crystal; system; method; remark; log10 of the rate constant from the adsorbed state in s⁻¹ at 250 °C
amorphous HfO2 film surface with an areal OH density of 6.7/nm²; "reaction O-[C3H9Si]* + Ru(EtCp)2 → O-Ru(EtCp)* + [C3H9Si]EtCp (Ru(EtCp)2 = bis(ethylcyclopentadienyl)ruthenium) at a full inhibitor layer of (dimethylamino)trimethylsilane (bound by SiMe3(NMe2) + H* → SiC3H9* + C2H7N; 2.5 per nm²), less one molecule per cell,, 1.19 nm² supercell, gas pressure 10 Pa"; transition-state theory on ωB97M-V//r²SCAN+rVV10; "not checked against measurements; a higher saddle may lie on the way; an unconfirmed saddle; one patch of a glass that a learned potential made; with estimated vibrations"; -33.8
bare W(110); "reaction [C4H7O]* + HfCp(NMe2)3 → NMe2* + [C4H7O]Hf(C5H5)(NMe2)2* (HfCp(NMe2)3 = (cyclopentadienyl)tris(dimethylamido)hafnium) at a full inhibitor layer of butanal (bound by butanal → C4H7O* + ½ H2; 4.0 per nm²), 1.48 nm² cell, gas at 10 Pa"; transition-state theory on optB88-vdW//r²SCAN+rVV10; "not checked against measurements; from a constrained structure, not a true saddle; with estimated vibrations"; -35.2